Computed values

Nb3Ni–Al2O3 interface; r2SCAN (remark: a learned potential made the glass); work function of the parted electrode: 3.957 eV; unrelaxed work of separation: 2.532 J/m²
TiSi2-type RuAl2 (101) on top of orthorhombic AlGaN2 (100) [wurtzite (11-20)]; r2SCAN+rVV10; work of separation: 2.49 J/m²; shortest distance across: 1.86 Å; interface dipole: 0.03 eV
Cmcm ScSi(111) on P-1 In4Sn3O12(01-1); r2SCAN+rVV10 (remark: this method failed a lab check: work of separation); work of separation: 2.12 J/m²
Si substituting for Al or Ga at the Al0.25Ga0.75N/GaN(0001) interface, 2.85×10¹⁴ atoms/cm²; r2SCAN; energy relative to the main interface site (in place of Ga, in the interior of GaN): -0.04 eV; energy relative to the main interface site (in place of Ga, in the fifth atomic layer of GaN): -0.01 eV; energy relative to the main interface site (in place of Ga, in the third atomic layer of GaN): 0.00 eV; energy relative to the main interface site (in place of Ga, in the first atomic layer of GaN): 0.01 eV; energy relative to the main interface site (in place of Al, in the second atomic layer of Al0.25Ga0.75N): 0.01 eV; energy relative to the main interface site (in place of Al, in the interior of Al0.25Ga0.75N): 0.00 eV
monolayer GaS on NbS2; r2SCAN+rVV10 with HSE06 band edges (remark: this method failed a lab check: a barrier's change between two contacts, against spectra); electron barrier: 2.417 eV; hole barrier: 0.858 eV
Tb on BAs(001); r2SCAN with HSE06 band edges (remark: this method failed a lab check: a barrier's change between two contacts on one III–V crystal; this method failed a lab check: a barrier's change between two nitrides or other such compounds on Si or Ge; 4f levels left out); electron barrier: 0.92 eV; hole barrier: 0.84 eV
orthorhombic LaYO3 (001) on top of fcc Cu (110); r2SCAN+rVV10 (remark: this method missed its lab check); electronic permittivity of the film along the normal: 4.39
largely disordered Au3Ir–HfO2 interface, interfacial oxygen 4.5 nm⁻²; r2SCAN (remark: a learned potential made the glass); work function of the parted electrode: 6.511 eV
NiSi(212)/Si(001) interface with Bi substituted for Si, 1.69×10¹⁴ atoms/cm²; HSE06 (remark: a lone dopant may differ; an idealized interface; the same calculation in r2SCAN failed its lab check); electron barrier: 0.53 eV; hole barrier: 0.62 eV
orthorhombic Sr2Nb2O7 (010)/tetragonal ZnGa2Te4 (100); r2SCAN+rVV10 with HSE06 band edges; valence offset (film less substrate): -1.87 eV; conduction offset (film less substrate): 0.64 eV
Nb3Ge contact to ZnSe (110); r2SCAN with HSE06 band edges (remark: this method failed its lab check); electron barrier: 0.42 eV; hole barrier: 1.87 eV
Au(001) on YTaO4(010) (M′-fergusonite structure); r2SCAN+rVV10; spacing: 2.36 Å